{"compound": "HfSi", "space_group": "Pnma", "system": "Si randomly substituted for Hf, 6.2 defects per 100 lattice sites, i.e. 12% of the Hf sublattice", "method": "PBEsol", "remark": "many defects may have changed form on relaxing; not fully relaxed", "Fermi-level DOS per atom [states/(eV atom)]": 0.36}
{"compound": "Ta2N", "space_group": "P-3m1", "system": "Si randomly substituted for Ta, 3.0 defects per 100 lattice sites, i.e. 5% of the Ta sublattice", "method": "LDA on PBEsol geometries", "remark": "many defects may have changed form on relaxing", "Fermi-level DOS per atom [states/(eV atom)]": 0.38}
{"compound": "RhAl", "space_group": "Pm-3m", "system": "randomly placed interstitial N atoms, 2.8 per 100 lattice sites", "method": "LDA on PBEsol geometries", "Fermi-level DOS per atom [states/(eV atom)]": 0.31}
{"compound": "Os", "space_group": "P63/mmc", "system": "unsupported Ø 0.46 nm nanowire with [0001] axial orientation, made, 5 atoms in one repeat length", "method": "PBEsol on rescaled r2SCAN geometries", "remark": "the relaxation wasn't fully converged; functionals differ widely on its moments", "Fermi-level DOS per atom [states/(eV atom)]": 1.21}
{"compound": "RuAl", "space_group": "Pm-3m", "system": "freestanding 0.84-nm-thick (110)-oriented thin film, 4 monolayers", "method": "RPBE on rescaled r2SCAN geometries", "remark": "functionals differ widely on its moments", "Fermi-level DOS per atom [states/(eV atom)]": 0.922}
{"compound": "Ru", "space_group": "P63/mmc", "system": "unsupported Ø 1.51 nm nanowire with [2-1-10] axial orientation, made, 36 atoms in one repeat length", "method": "PBEsol on rescaled r2SCAN geometries", "remark": "functionals differ widely on its moments; its moments gain little, and may vanish with more k-points", "Fermi-level DOS per atom [states/(eV atom)]": 1.26}
{"compound": "Ir", "space_group": "Fm-3m", "system": "boron atoms inserted at random interstitial positions, 12.0 defects per 100 lattice sites", "method": "LDA on PBEsol geometries", "Fermi-level DOS per atom [states/(eV atom)]": 0.99}
{"compound": "Nb", "space_group": "Im-3m", "system": "free-standing 1.41 nm thick (110) film, 6 atomic layers", "method": "PBEsol on rescaled r2SCAN geometries", "Fermi-level DOS per atom [states/(eV atom)]": 1.37}
{"compound": "WC", "space_group": "P-6m2", "system": "freestanding 0.73-nm-thick (11-20)-oriented thin film, 5 monolayers", "method": "PBEsol on rescaled r2SCAN geometries", "remark": "functionals differ widely on its moments", "Fermi-level DOS per atom [states/(eV atom)]": 0.444}
{"compound": "Al3Sc", "space_group": "Pm-3m", "system": "freestanding 1.02-nm-thick (100)-oriented thin film, ordered array of 6 nitrogen adatoms per nm² on the upper face of 5 atomic layers ending in aluminum on both sides", "method": "RPBE on rescaled r2SCAN geometries", "density of states at the Fermi energy per conductor atom [states/(eV atom)]": 0.326}
{"compound": "amorphous Al5Mo", "system": "melt-quenched", "method": "LDA on PBEsol geometries", "remark": "a learned potential made the glass", "g(EF) [states/(eV atom)]": 0.40, "energy above the R-3c crystal [eV/atom]": 0.191}
{"compound": "NiSi", "space_group": "Pnma", "system": "freestanding 0.84-nm-thick (001)-oriented thin film, 12-atomic-layer slab, Si-terminated on both sides, unrelaxed spacing of 0.59 Å to the subsurface Ni layer, ordered O adlayer of 5.9 atoms/nm² on the top surface", "method": "PBEsol on rescaled r2SCAN geometries", "density of states at the Fermi energy per conductor atom [states/(eV atom)]": 0.373}
{"compound": "Hf2Si", "space_group": "I4/mcm", "system": "random distribution of silicon vacancies, 6.2 defects per 100 lattice sites, i.e. 19% of the Si sublattice", "method": "PBEsol", "Fermi-level DOS per atom [states/(eV atom)]": 0.53}
{"compound": "Au", "space_group": "Fm-3m", "system": "unsupported Ø 0.55 nm nanowire with [110] axial orientation, made, 4 atoms in one repeat length", "method": "RPBE on rescaled r2SCAN geometries", "Fermi-level DOS per atom [states/(eV atom)]": 0.305}
{"compound": "MoSi2", "space_group": "I4/mmm", "system": "unsupported Ø 1.65 nm nanowire with [100] axial orientation, made, Mo17Si34 per period, 51 atoms in total", "method": "r²SCAN", "remark": "magnetic here, unlike the bulk, perhaps spuriously; functionals differ widely on its moments; its moments gain little, and may vanish with more k-points; another spin state competes", "Fermi-level DOS per atom [states/(eV atom)]": 0.316}
{"compound": "WSi2", "space_group": "I4/mmm", "system": "randomly placed W vacancies, 12.2 per 100 lattice sites, or 37% of the W sites", "method": "LDA on PBEsol geometries", "remark": "many defects may have changed form on relaxing; a cell changed shape, which a film might not allow", "Fermi-level DOS per atom [states/(eV atom)]": 0.22}
{"compound": "CoSi2", "space_group": "Fm-3m", "system": "Ge randomly substituted for Si, 12.1 defects per 100 lattice sites, i.e. 18% of the Si sublattice", "method": "PBEsol", "Fermi-level DOS per atom [states/(eV atom)]": 0.33}
{"compound": "NiAl", "space_group": "Pm-3m", "system": "carbon atoms inserted at random interstitial positions, 11.8 for every 100 sites of the host lattice, starting from the site picked by a density functional theory search", "method": "PBEsol", "remark": "the interstitials may not be on their most stable site; many interstitials left their starting site; the lattice partly rebuilt itself on relaxing; a cell changed shape, which a film might not allow; not fully relaxed", "Fermi-level DOS per atom [states/(eV atom)]": 0.37}
{"compound": "NbSi2", "space_group": "P6222", "system": "random distribution of silicon vacancies, 5.8 defects per 100 lattice sites, i.e. 9% of the Si sublattice", "method": "PBEsol", "Fermi-level DOS per atom [states/(eV atom)]": 0.39}
{"compound": "VSi2", "space_group": "P6222", "system": "unsupported Ø 0.48 nm nanowire with [0001] axial orientation, made, V3Si6 per period, 9 atoms in total", "method": "RPBE on rescaled r2SCAN geometries", "remark": "partly reconstructed from the ideal cut; functionals differ widely on its moments", "Fermi-level DOS per atom [states/(eV atom)]": 0.506}
{"compound": "Mo", "space_group": "Im-3m", "system": "freestanding 3-nm-thick (100)-oriented thin film, 19 monolayers", "method": "PBEsol on rescaled r2SCAN geometries", "Fermi-level DOS per atom [states/(eV atom)]": 0.601}
{"compound": "TiAl", "space_group": "P4/mmm", "system": "disorder due to antisite defects, degree of long-range order η = 0.49, 1 for perfect order, 0 for a random alloy", "method": "r2SCAN on PBEsol geometries", "Fermi-level DOS per atom [states/(eV atom)]": 0.83, "energy per atom relative to the perfect crystal [eV atom⁻¹]": 0.131}
{"compound": "Cu", "space_group": "Fm-3m", "system": "freestanding 0.76-nm-thick (110)-oriented thin film, slab of 6 atomic layers, ordered Cl adlayer (5.5 atoms/nm²) on the top surface", "method": "PBEsol on rescaled r2SCAN geometries", "density of states at the Fermi energy per conductor atom [states/(eV atom)]": 0.327}
{"compound": "Ta", "space_group": "Im-3m", "system": "freestanding 2.34-nm-thick (110)-oriented thin film, 10 monolayers", "method": "PBEsol + non-self-consistent spin-orbit coupling on rescaled r2SCAN geometries", "Fermi-level DOS per atom [states/(eV atom)]": 1.36}